Computed values

At the r2SCAN level, Ir substituting for Ge in hexagonal Mn3Ge (P63/mmc) (1 in 6) shows an energy of substitution of 0.5 eV.

At the r2SCAN+rVV10 level, Se substituting for Cl (site 2 of 4) in GaAlCl4 (P21/c) (1 in 16) shows an energy of substitution of 2.4 eV.

According to BEEF-vdW, Cd_Pt in cooperite (platinum(II) sulfide) (1 in 16) has an energy of substitution of 0.1 eV.

According to PBEsol, Hf_Sn in gray tin (tin) (1 in 32) has an energy of substitution of 2.2 eV.

According to vdW-DF2, Mg_Ag in AgScBaS2Se (Cmcm) (1 in 6) (remark: doubtful: it includes the strain energy of another functional's geometry) has an energy of substitution of -1.8 eV.

At the PBEsol level, Sn_Ga (next to 3 As and 1 Sb) in GaIn2As2Sb (P1) (1 in 6) shows an energy of substitution of 0.7 eV.

According to PET-OMat-S (machine-learned potential), S_N (site 6 of 7) in Ga3In4N7 (Cm) (1 in 21) has an energy of substitution of 0.0 eV.

According to r2SCAN+rVV10, Sn_Pb in tetragonal lead titanate (1 in 8) has an energy of substitution of 0.4 eV.

At the SOGGA11 level, Cd_Al (site 1 of 3) in Al4CuPt3Ca2 (C222) (1 in 12) (remark: doubtful: it includes the strain energy of another functional's geometry) shows an energy of substitution of 1.5 eV.

At the LDA level, Sb substituting for Te (site 1 of 2) in Pb8Se5Te3 (C2/m) (1 in 9) (remark: doubtful: it includes the strain energy of another functional's geometry) shows an energy of substitution of 1.4 eV.

According to r2SCAN+SOC, Si_Ge (9-fold site) in Zr5Ge3 (Fmmm) (1 in 12) (remark: doubtful: it includes the strain energy of another functional's geometry) has an energy of substitution of -0.1 eV.

At the r2SCAN level, Sc_Nb in rock salt niobium carbide (1 in 16) (remark: doubtful) shows an energy of substitution of -0.7 eV.